Calculated properties

Compound, Symmetry, System, Theory, Result
Hf6AlSiC4, #187, -, PBE, density of states within about 0.4 eV of the Fermi level 0.261 states/eV per atom
PdSe2, #205, -2.4% uniaxial strain along [001], rev-vdW-DF2, "density of states within about 0.4 eV of the Fermi level 0.559 states/eV per atom; energy relative to the unstrained cell 1.880 meV/atom; uniaxial stress, positive in tension -1.443 GPa"